Task: estimate the GGA-PBEsol result for the (0001) surface of MoSnSi [P3212] (7.0 Å film).
Answer: mean distance to the nearest neighbour 2.556 Å, distance between the film's outermost nuclei 5.306 Å and shortest distance between two atoms 2.462 Å

Task: estimate the GGA-PBEsol result for a sheet of AlGa3Te2SeS.
Answer: mean distance to the nearest neighbour 2.452 Å, height between the outermost atoms 5.208 Å, lattice constant a 3.872 Å, lattice constant b 6.638 Å, mean distance from Ga to its 4 nearest neighbours 2.514 Å and mean distance from Al to its 4 nearest neighbours 2.514 Å

Task: estimate the PBE+D3(BJ) result for a sheet of NbW3S4Se4 [R3m] (2 layers).
Answer: mean distance to the nearest neighbour 2.459 Å, height between the outermost atoms 9.330 Å and mean spacing of the layers 6.072 Å

Task: estimate the GGA-PBE result for the (001) surface of Ag2CuAl2 [Immm, orthorhombic] (t_film = 6.8 Å).
Answer: mean distance to the nearest neighbour 2.665 Å, distance between the film's outermost nuclei 5.250 Å and shortest distance between two atoms 2.625 Å